Computed values

| compound | space group | functional | mean electron mass [electron masses] |
|---|---|---|---|
| ScCsSe2O8 | P-3m1 | DFT-PBEsol | 0.63 |